First-principles data

GGA-PBEsol predicts that Co4Mo3 (I4/mmm) (remark: doubtful) has a density of states N(E) averaged over approximately EF ± 0.2 eV of 1.104 states/eV per atom. GGA-PBEsol predicts that Ru2Ta (P6422, No. 181) (at 2 GPa) has a density of states N(E) averaged over approximately EF ± 0.2 eV of 1.167 states/eV per atom. GGA-PBEsol predicts that Pt5Zn3 (R-3m) (remark: doubtful) has a density of states N(E) averaged over approximately EF ± 0.2 eV of 0.417 states/eV per atom. GGA-PBEsol gives Ni7Sn (P-6m2) a density of states N(E) averaged over approximately EF ± 0.2 eV of 1.578 states/eV per atom, a DOS spin polarization near EF of -60.25 %, a largest local spin magnetic moment μ_spin of 0.552 Bohr magnetons, a MAE per atom (> 0 for easy axis) of 0.005 meV atom⁻¹, a magnetocrystalline anisotropy energy density (positive for an easy axis) of 0.064 MJ/m³ and an orbital moment m_orb of the most strongly magnetic element of 0.030 Bohr magnetons. mBEEF gives BCa2Pd6 (Fm-3m, No. 225) a density of states N(E) averaged over approximately EF ± 0.2 eV of 0.199 states/eV per atom. GGA-PBEsol predicts that FeGaSnZr6 (P-6, No. 174) (-3% biaxial strain in the (0001) plane, other dimensions held) has a density of states N(E) averaged over approximately EF ± 0.2 eV of 1.092 states/eV per atom, a strain-induced change in total energy of 31.67 meV atom⁻¹ and an average in-plane stress (σxx + σyy)/2 (tensile > 0) of -8.901 GPa. GGA-PBEsol predicts that Al4As4InN (R3m, No. 160) (on the lattice of InAl4NP4) has a density of states N(E) averaged over approximately EF ± 0.2 eV of 0.092 states/eV per atom. WC predicts that W2S3 (P21/m) (+1% biaxial strain in the (001) plane) has a density of states N(E) averaged over approximately EF ± 0.2 eV of 0.347 states/eV per atom. GGA-PBEsol predicts that CuFe2Zr3 (P4/mmm, No. 123) has a density of states N(E) averaged over approximately EF ± 0.2 eV of 0.731 states/eV per atom. DFT-LDA predicts that L10 FeNi (P4/mmm) (at 4 GPa) has a density of states N(E) averaged over approximately EF ± 0.2 eV of 0.659 states/eV per atom, an average Fermi velocity of 4.334 10⁵ m/s, a DOS spin polarization near EF of -22.05 % and a largest local spin magnetic moment μ_spin of 2.445 Bohr magnetons. When Fe0.5Ni0.5 (alloy, Fm-3m) at ambient pressure is measured, the ordered moment is 2.6 μB (for Fe, neutron diffraction and magnetometry). HSE03 gives C2FeY (P4/nmm, No. 129) (on the lattice of LuFeC2) a density of states N(E) averaged over approximately EF ± 0.2 eV of 0.314 states/eV per atom, a DOS spin polarization near EF of 9.65 % and a largest local spin magnetic moment μ_spin of 2.053 Bohr magnetons. BEEF-vdW gives CoFe4Pd3 (P4/mmm, No. 123) a density of states N(E) averaged over approximately EF ± 0.2 eV of 0.778 states/eV per atom, a DOS spin polarization near EF of -67.36 % and a largest local spin magnetic moment μ_spin of 2.932 Bohr magnetons. WC gives AlCaPt2Sn (P4/nmm, No. 129) (+2% uniaxial strain along [110]) a density of states N(E) averaged over approximately EF ± 0.2 eV of 0.550 states/eV per atom. PBEsol+SOC gives B4CrMoNb4 (P4/m, No. 83) (on the lattice of Nb4CrFeB4) a density of states N(E) averaged over approximately EF ± 0.2 eV of 0.323 states/eV per atom. MGGAC predicts that Ta5V2 (I4/mmm, No. 139) (on the lattice of Zr2Ta5) has a density of states N(E) averaged over approximately EF ± 0.2 eV of 1.509 states/eV per atom. r2SCAN meta-GGA predicts that B2CaS6Y (R-3, No. 148) (at 1.5 GPa) has a density of states N(E) averaged over approximately EF ± 0.2 eV of 0.696 states/eV per atom. GGA-PBEsol gives Au5Mo (P-62m, No. 189) a density of states N(E) averaged over approximately EF ± 0.2 eV of 0.514 states/eV per atom, a DOS spin polarization near EF of 15.90 % and a largest local spin magnetic moment μ_spin of 0.687 Bohr magnetons. WC predicts that Co5NbTi4 (P4/mmm, No. 123) has a density of states N(E) averaged over approximately EF ± 0.2 eV of 0.994 states/eV per atom, a DOS spin polarization near EF of 9.20 % and a largest local spin magnetic moment μ_spin of 0.695 Bohr magnetons. GGA-PBEsol gives Fe3Ir (P4/mmm) (+2.4% biaxial strain in the (001) plane) a density of states N(E) averaged over approximately EF ± 0.2 eV of 0.768 states/eV per atom, an average Fermi velocity of 3.143 10⁵ m/s, a DOS spin polarization near EF of -9.50 %, a largest local spin magnetic moment μ_spin of 2.719 Bohr magnetons, a strain-induced change in total energy of 11.36 meV atom⁻¹ and an average in-plane stress (σxx + σyy)/2 (tensile > 0) of 6.246 GPa. OFR2 gives Zr2VFe3 (R-3m) (spins parallel) a density of states N(E) averaged over approximately EF ± 0.2 eV of 0.907 states/eV per atom, a DOS spin polarization near EF of -25.17 % and a largest local spin magnetic moment μ_spin of 1.100 Bohr magnetons. optB88-vdW predicts that MnS4Ti2 (C2/m, No. 12) (at 2 GPa) has a density of states N(E) averaged over approximately EF ± 0.2 eV of 0.641 states/eV per atom, a DOS spin polarization near EF of -46.53 % and a largest local spin magnetic moment μ_spin of 2.570 Bohr magnetons. DFT-LDA predicts that CoFe7 (Fm-3m, No. 225) has a density of states N(E) averaged over approximately EF ± 0.2 eV of 2.216 states/eV per atom, a DOS spin polarization near EF of 19.84 % and a largest local spin magnetic moment μ_spin of 1.819 Bohr magnetons. rVV10 gives Fe4GaHf3 (R-3m, No. 166) a density of states N(E) averaged over approximately EF ± 0.2 eV of 1.021 states/eV per atom. r2SCAN meta-GGA gives AsCu3Se4 (P-43m, No. 215) a density of states N(E) averaged over approximately EF ± 0.2 eV of 0.372 states/eV per atom. r²SCAN+rVV10 gives Al2Ir3Ta (P4/mmm, No. 123) (at 5 GPa) a density of states N(E) averaged over approximately EF ± 0.2 eV of 0.250 states/eV per atom. rVV10 predicts that NbS2 (niobium(IV) sulfide) (R-3m, No. 166) (-1% uniaxial strain along [11-20]) has a density of states N(E) averaged over approximately EF ± 0.2 eV of 0.645 states/eV per atom, an average Fermi velocity of 4.089 10⁵ m/s, a strain-induced change in total energy of 0.768 meV atom⁻¹ and a uniaxial stress σ (positive in tension) of -1.280 GPa. MS0 gives β-W-type InNb3 (+2% biaxial strain in the (001) plane) a density of states N(E) averaged over approximately EF ± 0.2 eV of 1.429 states/eV per atom, a strain-induced change in total energy of 11.04 meV atom⁻¹ and an average in-plane stress (σxx + σyy)/2 (tensile > 0) of 4.889 GPa. GGA-PBEsol gives L12 FePd3 (-1.6% uniaxial strain along [110]) a density of states N(E) averaged over approximately EF ± 0.2 eV of 0.856 states/eV per atom, an average Fermi velocity of 2.779 10⁵ m/s, a DOS spin polarization near EF of -51.62 %, a largest local spin magnetic moment μ_spin of 3.318 Bohr magnetons, a strain-induced change in total energy of 2.839 meV atom⁻¹ and a uniaxial stress σ (positive in tension) of -4.126 GPa. Experiment gives unstrained FePd3 (Cu3Au type, Pm-3m) an ordered moment of 2.73 μB (for Fe, 300 K, neutron diffraction and magnetization). WC predicts that CoV (Pm-3m, No. 221) has a density of states N(E) averaged over approximately EF ± 0.2 eV of 1.058 states/eV per atom, an average Fermi velocity of 2.650 10⁵ m/s, a DOS spin polarization near EF of 69.49 % and a largest local spin magnetic moment μ_spin of 1.183 Bohr magnetons. GGA-PBEsol predicts that Au2HgS2SnTe2 (Fmm2, No. 42) has a density of states N(E) averaged over approximately EF ± 0.2 eV of 0.173 states/eV per atom. HSE03 gives NbSb (P213, No. 198) a density of states N(E) averaged over approximately EF ± 0.2 eV of 0.643 states/eV per atom, a VRH shear modulus G of 81.55 GPa, a Hill Young's modulus EH of 207.3 GPa, a C11 of 265.1 GPa, a C12 of 93.67 GPa and a C44 of 78.87 GPa. SOGGA predicts that AuPdTi (I4mm, No. 107) (-1% uniaxial strain along [110]) has a density of states N(E) averaged over approximately EF ± 0.2 eV of 0.500 states/eV per atom, an average Fermi velocity of 3.720 10⁵ m/s, a strain-induced change in total energy of 1.496 meV atom⁻¹ and a uniaxial stress σ (positive in tension) of -2.858 GPa.